Simulation summary

Crystal	Symmetry	Functional	Electron effective mass [m_0]
ordered Mg0.2Cd0.8S0.6Te0.4	#119	TM	0.14